{"compound": "SrC₂N₄H₂", "space_group": "C2/c", "method": "r²SCANh", "magnetic moment per atom [μB/atom]": 0.00}
{"compound": "TlGe₂BO₆", "space_group": "I4₁/a", "method": "r²SCAN", "magnetic moment per atom [μB/atom]": 0.00}
{"compound": "RhVO₄ (rhodium orthovanadate)", "space_group": "P4₃", "method": "r²SCAN+U", "magnetic moment per atom [μB/atom]": 0.00}
{"compound": "FePt₂ScO₆", "space_group": "Cccm", "method": "r²SCAN+U", "magnetic moment per atom [μB/atom]": 0.00}
{"compound": "Nd₂AlTiO₅N", "space_group": "P2₁/m", "method": "r²SCAN+rVV10", "remark": "4f moments left out", "magnetic moment per atom [μB/atom]": 0.00}
{"compound": "CsErO₂", "space_group": "I4̄2d", "method": "PBE0", "remark": "4f moments left out", "magnetic moment per atom [μB/atom]": 0.00}
{"compound": "Fe₃Co₄Si", "space_group": "Im3̄m", "method": "r²SCAN", "magnetic moment per atom [μB/atom]": 1.95}
{"compound": "SmRhBi", "space_group": "Pnma", "method": "r²SCAN", "remark": "4f moments left out", "magnetic moment per atom [μB/atom]": 0.00}
{"compound": "Cs₇TlNi₈Cr₁₂O₄₈", "space_group": "R3", "method": "r²SCAN+U", "remark": "the magnetic order is undecided", "magnetic moment per atom [μB/atom]": 0.00}
{"compound": "ordered Ge₀.₇₅Si₀.₂₅O₂", "space_group": "Cmmm", "method": "HSEsol", "magnetic moment per atom [μB/atom]": 0.00}
{"compound": "Ba₃Mo₂O₈", "space_group": "C2/c", "method": "r²SCAN+U", "remark": "the magnetic order is undecided", "magnetic moment per atom [μB/atom]": 0.15}
{"compound": "PbTiO₃ (lead(II) titanate)", "space_group": "R3m", "method": "HSE", "magnetic moment per atom [μB/atom]": 0.00}
{"compound": "MnAg₂", "space_group": "P4/nmm", "method": "r²SCAN", "magnetic moment per atom [μB/atom]": 0.00}
{"compound": "Y₃AlPo₆", "space_group": "Cmc2₁", "method": "HSEsol", "magnetic moment per atom [μB/atom]": 0.00}
{"compound": "Ti₂Ir₄BeZn", "space_group": "R3̄m", "method": "r²SCAN", "magnetic moment per atom [μB/atom]": 0.00}
{"compound": "Ta₅Nb₂", "space_group": "P6/mmm", "method": "r²SCAN", "magnetic moment per atom [μB/atom]": 0.00}
{"compound": "monoclinic LiVO3", "space_group": "C2/c", "method": "r²SCAN+rVV10", "magnetic moment per atom [μB/atom]": 0.00}
{"compound": "MgCu₃H", "space_group": "Pm3̄m", "method": "r²SCAN", "magnetic moment per atom [μB/atom]": 0.00}
{"compound": "AgCuB₂Se₄", "space_group": "I4̄", "method": "r²SCAN", "magnetic moment per atom [μB/atom]": 0.00}
{"compound": "SbTeSe", "space_group": "C2/m", "method": "r²SCAN+D4", "magnetic moment per atom [μB/atom]": 0.00}
{"compound": "Sc₂O", "space_group": "P3̄m1", "method": "GGA-PBEsol", "magnetic moment per atom [μB/atom]": 0.00}
{"compound": "ScNb3O8", "space_group": "P-4m2", "method": "r²SCAN", "magnetic moment per atom [μB/atom]": 0.00}
{"compound": "VCoSi", "space_group": "F4̄3m", "method": "r²SCAN", "magnetic moment per atom [μB/atom]": 0.00}
{"compound": "Ta3VRe4", "space_group": "Im-3m", "method": "r²SCAN", "magnetic moment per atom [μB/atom]": 0.00}
{"compound": "ZrW₂O₈ (zirconium tungstate)", "space_group": "C2/c", "method": "HSE", "magnetic moment per atom [μB/atom]": 0.00}
{"compound": "Os₂AlSi₂", "space_group": "I4/mmm", "method": "vdW-DF-cx", "remark": "the magnetic order is undecided", "magnetic moment per atom [μB/atom]": 0.15}
{"compound": "Sc2Al4WO12", "space_group": "R-3", "method": "r²SCAN", "magnetic moment per atom [μB/atom]": 0.00}
{"compound": "Rb2Na2Sn2Sb2BrCl", "space_group": "P-3m1", "method": "HSE06+D3", "magnetic moment per atom [μB/atom]": 0.00}
{"compound": "LiPd2", "space_group": "R-3m", "method": "rev-vdW-DF2", "magnetic moment per atom [μB/atom]": 0.00}
{"compound": "W2SiS6", "space_group": "Aem2", "method": "optB86b-vdW", "magnetic moment per atom [μB/atom]": 0.00}
{"compound": "AgBi₄Te₂", "space_group": "P3m1", "method": "r²SCAN+rVV10", "magnetic moment per atom [μB/atom]": 0.00}
{"compound": "GaAl(H₂S)BrCl₅·H₂O", "space_group": "P1", "method": "r²SCAN", "magnetic moment per atom [μB/atom]": 0.00}